Compound  Case  Functional  Remark  Result
ZnO (wurtzite), Mg content 33.3% of cation sites  stress-free, one quasi-random Zn32Mg16O48 cell  r2SCAN+rVV10  -  volume per cation site 23.43 Å³; ratio of lattice constants c/a 1.592; ⟨u⟩ 0.3832
AlN (wurtzite), Cr content 4.17% of cation sites  stress-free, one quasi-random Al46Cr2N48 cell, uniform polarization reversal through the layered hexagonal structure  r2SCAN+rVV10  -  volume per cation at the transition state 19.72 Å³; axial ratio c/a at the transition state 1.307; calculated E_g (at the transition state) 1.18 eV
Al0.75Sc0.25N:Hf with compensating cation vacancies, layered hexagonal with the layers fixed flat, cation-site fractions 12.5% Hf and 4.17% vacant  stress-free, one quasi-random Al28Sc12Hf6N48 cell  r2SCAN+rVV10  -  volume per cation site 22.44 Å³; ratio of lattice constants c/a 1.259
vacancy-compensated Mg-doped Pca2₁ Hf0.5Zr0.5O2, Mg on 3.12% of cation sites and vacancies on 1.56% of O sites  (001) film at +3% biaxial strain, one quasi-random Zr16Hf15MgO63 cell  r2SCAN+rVV10  -  volume per cation site 34.99 Å³; mean displacement of the anions along the polar axis from the cubic fluorite positions 0.229 Å; mean in-plane stress (tensile positive) 10.9 GPa
vacancy-compensated Sc-doped Pca2₁ ZrO2, Sc on 12.5% of cation sites and vacancies on 3.12% of O sites  stress-free, one quasi-random Zr28Sc4O62 cell, uniform polarization reversal through the tetragonal structure  r2SCAN+rVV10  the polar phase is strongly distorted  volume per cation at the transition state 33.66 Å³; calculated E_g (at the transition state) 4.22 eV
antipolar o-ZrO2 (Pbca) containing 12.5% Y and 6.25% Ce on a cation basis plus compensating V_O on 3.12% of the O sublattice  stress-free, one quasi-random Zr26Y4Ce2O62 cell  r2SCAN+rVV10  the antipolar phase is strongly distorted  volume per cation site 34.75 Å³
wurtzite Al0.67Sc0.33N with La on 8.33% of the cation sites  (0001) film at -3% biaxial strain, one quasi-random Al28Sc16La4N48 cell, uniform polarization reversal through the layered hexagonal structure  r2SCAN+rVV10  -  volume per cation at the transition state 24.34 Å³; axial ratio c/a at the transition state 1.669; calculated E_g (at the transition state) 1.94 eV
Cr:ZrO2 in the antipolar Pbca phase, 12.5 cation% Cr, with compensating V_O on 3.12% of O sites  stress-free, one quasi-random Zr28Cr4O62 cell  r2SCAN+rVV10  -  volume per cation site 33.03 Å³; total magnetic moment of the cell (spin only, ferromagnetic initialization) 12 μ_B
zinc-blende-type GaN alloyed with Nd at a cation fraction of 33.3%  stress-free, one quasi-random Ga32Nd16N48 cell  r2SCAN+rVV10  -  volume per cation site 27.55 Å³
wurtzite Al0.67Sc0.33N with Be on 8.33% of the cation sites and O on 8.33% of the anion sites  stress-free, one quasi-random Al28Sc16Be4N44O4 cell  r2SCAN+rVV10  -  volume per cation site 22.70 Å³; ratio of lattice constants c/a 1.520; ⟨u⟩ 0.3986
vacancy-compensated Mg-doped Pca2₁ ZrO2, Mg on 3.12% of cation sites and vacancies on 1.56% of O sites  (111) film at +3% biaxial strain, one quasi-random Zr31MgO63 cell, lowest unconstrained path found for polarization reversal in 32 formula units  r2SCAN+rVV10  the polar phase is strongly distorted  volume per cation at the transition state 34.86 Å³; calculated E_g (at the transition state) 4.15 eV
polar orthorhombic (Pca21) ZrO2 with Ge on 6.25% of the cation sites  (001) film at -2% biaxial strain, one quasi-random Zr30Ge2O64 cell, uniform polarization reversal with the polar and spacer layers swapping roles  r2SCAN+rVV10  -  volume per cation at the transition state 32.90 Å³; calculated E_g (at the transition state) 4.43 eV